Calculated properties

We ran RPBE//r2SCAN+rVV10 on the etch step (*Si)3Si• + C2F6(g) → (*Si)3SiF + CF3(CF2)(g) (the dangling bond taking F from C2F6) on Si(111), with one H on each top Si atom (1.15 nm² cell) (remark: r2SCAN+rVV10 missed its lab check on barriers; semilocal DFT tends to lower or remove radicals' barriers) and found that its Ea (from the adsorbed state) is 1.02 eV, its transition state energy ETS referenced to the free reactants is 1.06 eV, its backward activation energy Ea,b (adsorbed products as reference) is 1.47 eV and its effective activation energy Ea,eff (largest rise from any state to any subsequent state, desorption included) is 1.06 eV.

We ran HSE06 on r2SCAN geometries on the recoil ejection of InF from the surface of F-modified a-InGaZnO4 (O → 2 F, 0.9 per nm²), initially bare (kick along the outward normal to the group InF as a whole with ligands that it shared with its neighbours, which has 3 In-O and 1 F-Ga bonds to the surface and whose In lies 1.10 Å below the highest atom, 1.16 nm² cell at 0 K) (remark: not checked against measurements; a learned potential made the glass) and found that its energy required to fully detach neutral InF without re-optimisation of either fragment is 6.96 eV.

When a Ga atom (bonded to 5 O; to 4 O without the defect; 4.00 Å from the defect) at interstitial H (charge +1; as a hydroxyl; nearest metals Ga at 2.4 Å, Ga at 2.5 Å, Ga at 2.9 Å, In at 3.0 Å and Ga at 3.1 Å) in amorphous In-Ga oxide (In:Ga = 1:5) is calculated with r²SCAN (remark: not checked against measurements; a learned potential made the glass; includes a lasting rearrangement of the glass; without the cell's charged background, about 0.2 eV higher per unit of positive charge; with the core hole its sign may differ), the initial-state Ga 1s binding energy relative to the average for gallium in the defect-free film is 0.32 eV and the Ga 1s BE shift (initial state only, same atom, defective minus pristine) is 0.11 eV.

We ran harmonic transition-state theory on rev-vdW-DF2 on the reaction Ru(C6H6)(chd)* → Ru(cyclo[CH2CHCHCHCHCH])(C6H6)* + H* on Al-terminated RuAl(100) precovered with 4.3 C2H5 per nm² (1.61 nm² cell, chd: 1,3-cyclohexadiene) (remark: this method missed its lab check on clean surfaces' barriers; may be too fast, as any rise to the separated fragments isn't counted) and found that its log10 kf(200 °C) in s⁻¹ is 2.3, its log10 kf(300 °C) in s⁻¹ is 4.1, its log10 kf(400 °C) in s⁻¹ is 5.3 and its log10(reaction probability per collision from the gas) at 300 °C, site blocking by the layer ignored is -9.3.

When HfCl4 + PH3 → Hf(PH2)Cl3 + HCl (gas-phase protonolysis) is calculated with PW6B95-D3(BJ)//ωB97X-D3(BJ) (remark: the same calculation in ωB97M-V missed its lab check on transition metals' reaction enthalpies), the heat of reaction ΔH at 298 K is 142.7 kJ/mol.

We ran rev-vdW-DF2//r2SCAN+rVV10 on the reaction Zn* + 2 F* + Htfac(g) → Zn vacancy + ZnF(tfac)(g) + HF(g) (tfac = trifluoroacetylacetonate) at a top Zn atom (originally bonded to 5 F) on ZnF2(110) (1.65 nm² cell) (remark: r2SCAN+rVV10 missed its lab check on which materials etch) and found that its overall reaction energy per removed atom is 2.76 eV.

When the band of the antisymmetric deformation of CH3 bonded to N (the lower in wavenumber of 2 such; 2 modes per cell) at the reacting site before the step NMe2* → NMe* + CH3* (earlier: NMe2 is adsorbed alone) on clean (110) surface of molybdenum (computational cell 1.1 nm² in area) is calculated with r2SCAN+rVV10 (remark: such values missed their lab check in r2SCAN+rVV10), the lowest harmonic frequency in the band is 1374 cm^-1 and the ω_harm (highest mode of the band) is 1390 cm^-1.

When the vacancy–Zn complex (v_N–Zn_Ga) in wurtzite GaN [P63mc, No. 186] (charge +1, spin 1/2, about Cs symmetry, nucleus: Ga with 4 N at 1.93 to 1.98 Å, 3.08 Å from the atom with the most spin, mean of 2 alike) is calculated with r2SCAN on HSE06 geometries (remark: this charge is never the stable one; rough, as it's sensitive to the k-mesh; the isotropic part lacks core polarization; in a test radical the isotropic part was over 25% off the all-electron value), the isotropic hyperfine parameter a(⁶⁹Ga) is 33.0 MHz and the ⁶⁹Ga anisotropic hyperfine parameter b (A∥ = a + 2b) is 2.01 MHz.

When the Hf–Hf complex (Hf_Si–Hf_Si) in β-Si3N4 (charge -1, spin 1/2, about C1 symmetry, nucleus: Si with 4 N at 1.67 to 1.77 Å, 3.07 Å from the atom with the most spin) is calculated with PBEsol on HSE06 geometries, the spin-up minus spin-down electron count in the atom's Voronoi cell is 0.009 electrons.

We ran r²SCAN on Re incorporated on the vanadium sublattice (Re_V) in hexagonal VN [P-6m2, No. 187] (chemical-potential range limited by precipitation of the pure elements or by vacancies forming spontaneously, without other compounds as competing phases) (remark: not checked against measurements) and found that its defect formation energy of dissolved Re, V-rich chemical potentials, bulk Re reference is 2.19 eV and its defect formation energy of dissolved Re, N-rich chemical potentials, bulk Re reference is -0.52 eV.

We ran G0W0@ωB97X-D3(BJ)//ωB97X-D3(BJ) on gaseous IrCp(OH2) (name: aqua(cyclopentadienyl)iridium) (remark: not checked against measurements; a ground state's spin is unsure) and found that its vertical ionization energy from occupied level 13 (counted from the HOMO, degenerate levels as one) is 13.5 eV, its vertical ionization energy from occupied level 14 (counted from the HOMO, degenerate levels as one) is 14.6 eV, its vertical ionization energy from occupied level 15 (counted from the HOMO, degenerate levels as one) is 16.7 eV, its vertical ionization energy from occupied level 16 (counted from the HOMO, degenerate levels as one) is 17.2 eV, its vertical ionization energy from occupied level 17 (counted from the HOMO, degenerate levels as one) is 17.6 eV and its vertical ionization energy from occupied level 18 (counted from the HOMO, degenerate levels as one) is 20.4 eV.

When the first-order saddle point on the gas-phase protolysis pathway from SiHCl3 + PH3 to PH2SiCl3 + H2 (singlet reaction channel) is calculated with ωB97X-D3(BJ), the length of the Si-H bond being cleaved is 1.78 angstrom, the Mayer bond order of the breaking Si–H bond is 0.46, the length of the H-P bond being cleaved is 1.56 angstrom, the Mayer bond order of the breaking H–P bond is 0.65, the length of the forming Si–P bond is 2.27 angstrom and the BO_Mayer(Si–P) of the forming bond is 0.96.

We ran RPBE on in-plane Mg diffusion at the Ir(111)/TiN(111) coincidence interface (Ti-terminated TiN) (16:13 lattice match, 13.9° rotation, strains of 0.8% and 0.8% in TiN) (remark: the same calculation in r2SCAN missed its lab check; an idealized interface; metastable, as the host can rebuild around the defect) and found that its E(Mg_Ir + V_Ir pair) − E(most stable Mg state there) is 1.20 eV.

When an O atom (bonded to 4 In; 2.79 Å from the defect) at an O vacancy holding two H (charge 0; as two H on metals; the missing O was bonded to 2 In and 2 Ga; nearest metals Ga at 2.0 Å, Ga at 2.0 Å, In at 2.6 Å, In at 2.6 Å and Ga at 3.5 Å) in amorphous In-Ga oxide (In:Ga = 2:1) is calculated with LAK on r2SCAN geometries (remark: such values missed their lab check; a learned potential made the glass), the C_Q(¹⁷O) is 2.24 MHz.

When one H2 molecule in amorphous phase of CaMgSi2O6 (at one cell's bottleneck, in a ring of 4 Ca, 1 Mg, 1 Si and 6 O atoms, centred 1.93 Å from the nearest atom of the undisturbed glass, closest contact H to O 2.01 Å) is calculated with PBE0-D3(BJ) on r2SCAN+rVV10 geometries (remark: not checked against measurements; a learned potential made the glass), the energy barrier for permeation from the gas phase to the highest saddle point on the most favourable path through the glass is 0.75 eV and the ETS − E_min for diffusion (TS: highest point of the easiest path through the glass, min: lowest-energy site) is 0.81 eV.

We ran r²SCAN on anatase-phase TiO2 (space group I41/amd) with 1.56% of the O atoms replaced by Cl (9.1×10²⁰ cm⁻³) (periodic array of neutral dopants, at the undoped r2SCAN lattice, site symmetry m) (remark: not checked against measurements; another form is close in energy, and other methods may prefer it) and found that its shift of the Fermi level relative to the conduction band edge due to spin-orbit coupling (rigid-band undoped host, same electron count) is 0.000 eV.

When SiH3SiH2 adsorbed on Ir(211) with an F precoverage of 12.8 nm⁻² (slab area 1.09 × 10⁻¹⁴ cm² per cell) is calculated with rev-vdW-DF2 (remark: the layer rearranges into a higher form than its reference, and a lower one may exist; an adsorbate has partly split; an adsorbed state may be short-lived), the shortest Si-Ir distance (adsorbate Si, surface Ir) is 2.33 angstrom, the shortest H-Ir distance (adsorbate H, surface Ir) is 1.64 angstrom, the longest Si-H bond length in the adsorbate is 1.90 angstrom and the Si-Si bond length of the adsorbed species is 2.71 angstrom.

We ran DD-RSH-CAM on F on P's site in zinc-blende BP [F-43m] and found that its shortest F–B bond length, q = +2 is 1.46 angstrom and its off-center distance of the F dopant, charge state +2 is 0.50 angstrom.

When a wurtzite Al0.75Y0.25N(0001) capacitor with Hf(0001) electrodes under short-circuit boundary conditions (film thickness 8 cation layers, ordered zigzag chains of the minor cation, hcp Hf constrained to the film's in-plane lattice, one domain) is calculated with RPBE on r2SCAN+rVV10 geometries (remark: the same calculation in r2SCAN+rVV10 missed its lab check; the electrode is strained by up to 5.0%; an interface reacted; a band edge may be pinned at the Fermi level; includes any change in the interface's bonding), the switching-induced shift of the electron injection barrier (P away from minus toward the electrode) is -0.53 eV.

When the N–C complex (N_B–C_B) in h-BN (at the measured lattice, charge 0, spin 1/2, about C1 symmetry, nucleus: N with 1 C at 1.28 Å and 1 B at 1.44 Å, 2.21 Å from the atom with the most spin) is calculated with HSE, the isotropic hyperfine parameter A_iso of ¹⁴N is 33.9 MHz, the dipolar hyperfine coupling T of ¹⁴N (A∥ = A_iso + 2T) is 3.66 MHz, the quadrupolar coupling constant CQ for nitrogen-14 is -4.10 MHz, the quadrupole asymmetry parameter is 0.21, the spin-up minus spin-down electron count in the atom's Voronoi cell is 0.058 electrons and the local s-channel spin population (PAW-sphere projection) is 0.011 electrons.

We ran ωB97M-V//ωB97X-D3(BJ) on gaseous Cr(C2H4)(CO)3 (name: tricarbonyl(ethylene)chromium) (remark: not checked against measurements) and found that its adiabatic electron affinity EA_ad is 1.49 eV.

When hexagonal V2AlC [P63/mmc, No. 194] (MAX-phase structure under uniaxial tensile stress along [10-10], lateral and shear stresses relaxed to zero) is calculated with r²SCAN, the ε_trans (⊥ load, ⊥ [-12-10]) at ε_axial = +30% is -9.1 % and the ε_trans (⊥ load, ⊥ [-12-10]) at ε_axial = +32.5% is -10.2 %.

We ran HSE06-D3//r2SCAN+rVV10 on AlHMe2 adsorbed on bare monoclinic ZrO2(-111) (intact molecule, surface coverage 0.75 nm^-2) (remark: not checked against measurements; counts from the monomer, though the vapour can be largely dimers) and found that its Ead (negative values indicate attraction to the surface) is -2.83 eV.

When Nd-doped Pbcn HfO2 (6.25 cat.% Nd) with compensating O vacancies on 1.56% of O sites (epitaxial constraint: polar phase (001), biaxial strain -2%, orientation of lowest energy for this phase, 1 SQS, Hf30Nd2O63) is calculated with r²SCAN (remark: not checked against measurements), the shortest axis of the pseudocubic unit cell is 4.953 angstrom, the middle pseudocubic lattice parameter is 5.169 angstrom and the longest pseudocubic axis is 5.738 angstrom.